| Crystal | Space group | System | Theory | Remark | Result | experiment |
|---|---|---|---|---|---|---|
| hcp Re | P63/mmc | -1.2% biaxial strain in the (0001) plane | PET-MAD-S 1.6 (machine-learned potential) | without LO-TO splitting | ω_max(Γ) 130 cm-1 | - |
| Al2CuIr | P4/mmm, No. 123 | - | WC | - | calculated E_gap 0.00 eV | - |
| Pb | I41/amd | - | PBEsol | doubtful: the cell is unstable against strain in DFT | C11 -68.58 GPa; C12 177.2 GPa; C13 26.13 GPa; C33 81.71 GPa; C44 3.75 GPa | - |
| monoclinic ZrO2 | P21/c | at 6 GPa | PBEsol | doubtful | electron band mass 1.46 mₑ | - |
| 2H-tin disulfide | - | - | PBE+D3 | - | volume 23.4 A^3/atom | - |
| half-Heusler TiNiSn | F-43m | - | PBEsol | - | formation energy from the elements -0.59 eV/atom | - |
| BN | F-43m | +0.5% biaxial strain in the (111) plane | non-SCC DFTB (tight binding) | - | hole eff. mass (directional harmonic avg.) 0.639 mₑ; E_strain 0.707 meV/atom; mean biaxial stress (tension positive) 3.523 GPa | - |
| A15 Mo3Ge | Pm-3n | - | MACE-MPA-0 (machine-learned potential) | - | formation energy from the elements -0.16 eV/atom | formation enthalpy -21 kJ/mol |